At the DFT (r2SCAN) level, Cl substituting for F (5-fold site) in FrRbMnF5 (Pmmm) (1 in 20) shows a net spin magnetic moment per cell of 0.000 μB and a largest on-site spin moment of 3.401 μB. At the PET-OMat-S (machine-learned potential) level, Sn₄CuAu₂Co (P3m1) shows a ΔE_f of -0.11 eV atom⁻¹. At the HSE12s level, In₂Sr₃As₄(010) surface (C2/m) (8.7 Å thick layer) (remark: doubtful: it includes the strain energy of another functional's geometry) shows a γ_surf of 0.70 J/m^2. According to DFT-PBEsol, the (010) surface of RbO2F2 (C2/m) (8.8 Å film) has an E_vac − E_VBM of 6.06 eV.